Calculated properties

Calculations on Pd substituting for Ti in amorphous Ti42C17N41 (mean over sites) with PBEsol on r2SCAN geometries (remark: not checked against measurements; a learned potential made the glass; some hops differ from the host atom's; sites were chosen for an easy hop of the host's atom) yield a defect-pair binding energy with a neighbouring V_Ti (positive: attractive, negative: repulsive) of -0.07 eV. With PBEsol on r2SCAN geometries, we obtain for Si substituting for Ti in amorphous Ti42Si8N50 (mean over sites) (remark: not checked against measurements; a learned potential made the glass; some hops differ from the host atom's; sites were chosen for an easy hop of the host's atom) a defect-pair binding energy with a neighbouring V_Ti (positive: attractive, negative: repulsive) of 0.41 eV. Calculations on In substituting for Ti in amorphous TiN (mean over sites) with RPBE on r2SCAN geometries (remark: not checked against measurements; a learned potential made the glass; sites were chosen for an easy hop of the host's atom) yield a defect-pair binding energy with a neighbouring V_Ti (positive: attractive, negative: repulsive) of 0.20 eV. Calculations on Be on Ti's site in amorphous Ti42C17N41 (mean over sites) with RPBE on r2SCAN geometries (remark: not checked against measurements; a learned potential made the glass; some hops differ from the host atom's; sites were chosen for an easy hop of the host's atom) yield a defect-pair binding energy with a neighbouring V_Ti (positive: attractive, negative: repulsive) of 0.30 eV and a vacancy-hop activation energy relative to Ti self-diffusion (migration barrier difference minus binding energy) of -0.63 eV. Calculations on K substituting for Ti in amorphous Ti42C17N41 (mean over sites) with r²SCAN (remark: not checked against measurements; a learned potential made the glass; some hops differ from the host atom's; only 2 sites gave a value; sites were chosen for an easy hop of the host's atom) yield a defect-pair binding energy with a neighbouring V_Ti (positive: attractive, negative: repulsive) of 1.46 eV. With PBEsol on r2SCAN geometries, we obtain for Nb substituting for Ti in amorphous Ti42C17N41 (mean over sites) (remark: not checked against measurements; a learned potential made the glass; sites were chosen for an easy hop of the host's atom) a defect-pair binding energy with a neighbouring V_Ti (positive: attractive, negative: repulsive) of 0.08 eV, a vacancy-mediated migration barrier into an adjacent Ti vacancy of 1.78 eV and a vacancy-hop activation energy relative to Ti self-diffusion (migration barrier difference minus binding energy) of 0.32 eV.